Calculated properties

* KZn2(BO3)Cl2 in R32, Li_Zn center: r2SCAN with HSE06 band edges (remark: further charges may be stable) ZPL of the conduction-band-to-defect transition (initial charge state 0) 3.88 eV, Franck–Condon shift for electron capture at charge 0 1.89 eV, mean phonon energy Eph for capture of an electron by the 0 charge state 52 meV, classical energy barrier to non-radiative electron capture by the defect in charge state 0 0.53 eV, free-to-bound emission peak (radiative electron capture, initial q = 0) 1.99 eV, PL band width W(300 K) for electron capture by the 0 state 0.84 eV
* LaTe2 in P4/nmm, (001) surface, ending in Te over La: r2SCAN+rVV10 work function 4.8 eV
* GaAlO3 in R32, O_i center: r2SCAN with HSE06 band edges (remark: further charges may be stable) unpaired electron number in the q = +1 state 1, unpaired electron number in the q = 0 state 0.00, unpaired electron number in the q = -2 state 0.00
* (101)-oriented SrMgAsF surface in P4/nmm, outermost layer As, subsurface MgF, from the bulk band edges: r²SCAN CBM depth below vacuum 3.2 eV
* (110)-oriented W2B surface in I4/mcm, outermost layer W, subsurface 2 B: r²SCAN work function 3.7 eV
* monoclinic HfO2 in P21/c, Ba on Hf's site next to Mg on Hf's site: HSE (remark: the host may rearrange around Ba_Hf–Mg_Hf(0)) defect magnetic moment μ in the q = 0 state 0 μB
* (100)-oriented half-Heusler HfPdSn surface, outermost layer a half-occupied layer of Pd, subsurface HfSn: r²SCAN work function 3.8 eV
* InGaZnO4 in P2/m, (N_O–F_i) defect complex, an ordered alloy: HSE (remark: N_O–F_i(0) can rearrange into a lower defect; the host may rearrange around N_O–F_i(0); N_O–F_i can rearrange into a lower defect; F_i can rearrange into a lower defect) pairing energy (positive = bound) for neutral pair from neutral constituents 1.32 eV
* BaFe4O7 in P63/m, (Ba_Fe + Fe_Ba) defect complex, charge: 0: r2SCAN+U (remark: ends as another defect, in which an exchanged atom lies far from the site that it was given) E_f (close antisite pair) 5.01 eV
* (100)-oriented ThIr2Si2 surface in P4/nmm, outermost layer ThIr2Si2, subsurface ThIr2Si2: r²SCAN work function 4.2 eV
* (01-12)-oriented Y2Mg17 surface in R-3m, outermost layer a half-occupied layer of Mg, subsurface 3 Mg and 3 Mg: r²SCAN mean in-plane tensile surface stress 0.5 N/m
* wurtzite InN in P63mc, Zn on In's site: r2SCAN with HSE06 band edges (−/0) thermodynamic transition level above the valence band edge 0.09 eV, (−/0) thermodynamic transition level below the conduction band edge 0.59 eV